Calculated properties

## gaseous SbMe2(NiPr2), name: (diisopropylamido)dimethylantimony
binary-encounter-Bethe (BEB) theory on Hartree-Fock orbitals with an ωB97M-V threshold results
remark: not checked against measurements
total electron-impact ionization cross section at 50 eV: 27.4 Å²
total electron-impact ionization cross section at 70 eV: 28.8 Å²
total electron-impact ionization cross section at 100 eV: 27.7 Å²
total electron-impact ionization cross section at 200 eV: 21.7 Å²
total electron-impact ionization cross section at 500 eV: 12.6 Å²
total electron-impact ionization cross section at 1000 eV: 7.57 Å²

## gaseous Hf(MeCp)2Me, name: methylbis(methylcyclopentadienyl)hafnium
binary-encounter-Bethe (BEB) theory on G0W0 levels//ωB97X-D3(BJ) results
remark: not checked against measurements
total electron-impact ionization cross section at 50 eV: 38.7 Å²
total electron-impact ionization cross section at 70 eV: 40.0 Å²
total electron-impact ionization cross section at 100 eV: 38.3 Å²
total electron-impact ionization cross section at 200 eV: 29.7 Å²
total electron-impact ionization cross section at 500 eV: 17.2 Å²
total electron-impact ionization cross section at 1000 eV: 10.3 Å²

## gaseous MoCl(OEt), name: chloro(ethoxo)molybdenum
binary-encounter-Bethe (BEB) theory on G0W0 levels//ωB97X-D3(BJ) results
remark: not checked against measurements
total electron-impact ionization cross section at 50 eV: 16.3 Å²
total electron-impact ionization cross section at 70 eV: 17.1 Å²
total electron-impact ionization cross section at 100 eV: 16.6 Å²
total electron-impact ionization cross section at 200 eV: 13.2 Å²
total electron-impact ionization cross section at 500 eV: 7.75 Å²
total electron-impact ionization cross section at 1000 eV: 4.70 Å²

## gaseous SiCp, name: (cyclopentadienyl)silicon
binary-encounter-Bethe (BEB) theory on G0W0 levels//ωB97X-D3(BJ) results
remark: not checked against measurements
total electron-impact ionization cross section at 50 eV: 16.1 Å²
total electron-impact ionization cross section at 70 eV: 16.4 Å²
total electron-impact ionization cross section at 100 eV: 15.5 Å²
total electron-impact ionization cross section at 200 eV: 11.8 Å²
total electron-impact ionization cross section at 500 eV: 6.70 Å²
total electron-impact ionization cross section at 1000 eV: 4.01 Å²

## gaseous AlHMe, name: hydrido(methyl)aluminium
binary-encounter-Bethe (BEB) theory on G0W0 levels//ωB97X-D3(BJ) results
remark: not checked against measurements
total electron-impact ionization cross section at 50 eV: 7.50 Å²
total electron-impact ionization cross section at 70 eV: 7.44 Å²
total electron-impact ionization cross section at 100 eV: 6.86 Å²
total electron-impact ionization cross section at 200 eV: 5.04 Å²
total electron-impact ionization cross section at 500 eV: 2.79 Å²
total electron-impact ionization cross section at 1000 eV: 1.65 Å²

## gaseous Hf(SiMe3)(OMe)3, name: trimethoxo(trimethylsilyl)hafnium
binary-encounter-Bethe (BEB) theory on G0W0 levels//ωB97X-D3(BJ) results
remark: not checked against measurements
total electron-impact ionization cross section at 50 eV: 32.1 Å²
total electron-impact ionization cross section at 70 eV: 33.7 Å²
total electron-impact ionization cross section at 100 eV: 32.7 Å²
total electron-impact ionization cross section at 200 eV: 25.9 Å²
total electron-impact ionization cross section at 500 eV: 15.2 Å²
total electron-impact ionization cross section at 1000 eV: 9.20 Å²

## gaseous Co(acac)(C2H4), name: (acetylacetonato)(ethylene)cobalt
binary-encounter-Bethe (BEB) theory on G0W0 levels//ωB97X-D3(BJ) results
remark: not checked against measurements
total electron-impact ionization cross section at 50 eV: 23.5 Å²
total electron-impact ionization cross section at 70 eV: 25.4 Å²
total electron-impact ionization cross section at 100 eV: 25.4 Å²
total electron-impact ionization cross section at 200 eV: 21.3 Å²
total electron-impact ionization cross section at 500 eV: 13.2 Å²
total electron-impact ionization cross section at 1000 eV: 8.19 Å²

## gaseous HfCp2Br, name: bromobis(cyclopentadienyl)hafnium
binary-encounter-Bethe (BEB) theory on G0W0 levels//ωB97X-D3(BJ) results
remark: not checked against measurements
total electron-impact ionization cross section at 50 eV: 33.0 Å²
total electron-impact ionization cross section at 70 eV: 34.0 Å²
total electron-impact ionization cross section at 100 eV: 32.4 Å²
total electron-impact ionization cross section at 200 eV: 25.0 Å²
total electron-impact ionization cross section at 500 eV: 14.4 Å²
total electron-impact ionization cross section at 1000 eV: 8.67 Å²

## gaseous B(vinyl)2, name: divinylboron
binary-encounter-Bethe (BEB) theory on G0W0 levels//ωB97X-D3(BJ) results
remark: not checked against measurements
total electron-impact ionization cross section at 50 eV: 12.6 Å²
total electron-impact ionization cross section at 70 eV: 13.1 Å²
total electron-impact ionization cross section at 100 eV: 12.5 Å²
total electron-impact ionization cross section at 200 eV: 9.64 Å²
total electron-impact ionization cross section at 500 eV: 5.55 Å²
total electron-impact ionization cross section at 1000 eV: 3.34 Å²

## gaseous GeMe3(NiPr2), name: (diisopropylamino)trimethylgermane
binary-encounter-Bethe (BEB) theory on Hartree-Fock orbitals with an ωB97M-V threshold results
remark: not checked against measurements
total electron-impact ionization cross section at 50 eV: 28.5 Å²
total electron-impact ionization cross section at 70 eV: 30.2 Å²
total electron-impact ionization cross section at 100 eV: 29.4 Å²
total electron-impact ionization cross section at 200 eV: 23.1 Å²
total electron-impact ionization cross section at 500 eV: 13.5 Å²
total electron-impact ionization cross section at 1000 eV: 8.12 Å²

## gaseous AlMeI, name: iodo(methyl)aluminium
binary-encounter-Bethe (BEB) theory on G0W0 levels//ωB97X-D3(BJ) results
remark: not checked against measurements
total electron-impact ionization cross section at 50 eV: 12.6 Å²
total electron-impact ionization cross section at 70 eV: 12.3 Å²
total electron-impact ionization cross section at 100 eV: 11.3 Å²
total electron-impact ionization cross section at 200 eV: 8.17 Å²
total electron-impact ionization cross section at 500 eV: 4.48 Å²
total electron-impact ionization cross section at 1000 eV: 2.64 Å²

## gaseous ZrMeCl, name: chloro(methyl)zirconium
binary-encounter-Bethe (BEB) theory on G0W0 levels//ωB97X-D3(BJ) results
remark: not checked against measurements; a ground state's spin is unsure
total electron-impact ionization cross section at 50 eV: 12.9 Å²
total electron-impact ionization cross section at 70 eV: 13.1 Å²
total electron-impact ionization cross section at 100 eV: 12.3 Å²
total electron-impact ionization cross section at 200 eV: 9.36 Å²
total electron-impact ionization cross section at 500 eV: 5.32 Å²
total electron-impact ionization cross section at 1000 eV: 3.18 Å²